Crystal	Space group	Theory	Result
AlCoNiCu	Pmmm	HSEsol	near-Fermi-level density of states (DOS, window half-width ≈ 0.2 eV) 0.325 states/eV per atom; near-EF spin polarization -2.92 %; largest local magnetic moment (spin contribution) 1.811 Bohr magnetons
TaSiP	P4/nmm	HSE06	near-Fermi-level density of states (DOS, window half-width ≈ 0.2 eV) 0.157 states/eV per atom